First-principles data

PBE predicts that galena (PbS) ((001) in-plane biaxial strain of +2.25%, no out-of-plane cell relaxation) has a min. optical phonon freq. at Γ (imag. as negative) of -57.68 cm-1.

PET-OMAD-S (machine-learned potential) predicts that Na₃Cu₃NAs (No. 47) has a min. optical phonon freq. at Γ (imag. as negative) of -306.1 cm-1.

Tersoff (force field) gives SiGe (Ama2) (+4.5% shear strain between [001] and [010]) a min. optical phonon freq. at Γ (imag. as negative) of 119.2 cm-1.

PET-OMat-S+D3(BJ) (machine-learned potential) gives AlB5P6 (Amm2) a min. optical phonon freq. at Γ (imag. as negative) of -195.4 cm-1.

SevenNet-0 (machine-learned potential) predicts that NaLaZr2O6 (Imm2) (+1.2% biaxial strain in the (001) plane) has a min. optical phonon freq. at Γ (imag. as negative) of -38.63 cm-1.

PET-OMat-S (machine-learned potential) gives Hf₃Ti₃Al₆C₁₀ (hafnium titanium aluminum carbide) (No. 164) a min. optical phonon freq. at Γ (imag. as negative) of 54.85 cm-1.

revPBE gives CdZnO₂ (cadmium zinc oxide) (No. 156) a min. optical phonon freq. at Γ (imag. as negative) of 77.93 cm-1.

PBE predicts that rock-salt CsBr (Fm-3m) (-4.5% biaxial strain in the (001) plane) has a min. optical phonon freq. at Γ (imag. as negative) of 48.25 cm-1.

PET-MAD-S 1.6 (machine-learned potential) predicts that fluorite-type CoSi₂ (sheared by +1.5% between the [001] and [110] axes) has a min. optical phonon freq. at Γ (imag. as negative) of 299.2 cm-1.

PBE gives antifluorite Rb2S (Fm-3m) (at 6 GPa) a min. optical phonon freq. at Γ (imag. as negative) of 107.7 cm-1 and a ⟨ε∞⟩ of 3.362.

LDA gives WMoO₆ (tungsten molybdenum oxide) (No. 99) a min. optical phonon freq. at Γ (imag. as negative) of -803.2 cm-1.

Stillinger-Weber (force field) predicts that HgZn₅S₆ (mercury zinc sulfide) (No. 156) has a min. optical phonon freq. at Γ (imag. as negative) of 32.80 cm-1.